Computed values

- reaction Ru(C2H5)Cp(CO)2* → Ru(C2H4)Cp(CO)2* + H* on Ru(0001) precovered with 1.9 (Cp) per nm², 1.59 nm² cell: RPBE//rev-vdW-DF2 (remark: the reactant is unbound in this method, so this means little) barrier height from the adsorbed reactant to the transition state 1.15 eV
- the reaction Al(acac)(CH3)2* → Al(CH3)2* + acac* on Mo(321), acac: acetylacetonate: rev-vdW-DF2 (remark: this method missed its lab check; the barrier may be far too high, as the path may not begin at the reactant's lowest pose) barrier height from the adsorbed reactant to the transition state 0.91 eV, ETS − E(gas-phase reactant) -2.68 eV